Simulation summary

r²SCAN+rVV10 run on face-centered cubic Ag(111) on top of cubic BN(110) (remark: this method failed a lab check: work of separation) finished: work of interfacial separation = 0.689 J/m^2
r²SCAN+rVV10 run on tetragonal ZnSiAs₂(100) on top of cubic SrO(100) finished: work of interfacial separation = 0.348 J/m^2, closest atomic contact across the interface = 1.83 Å, dipole potential step across the interface = 1.91 eV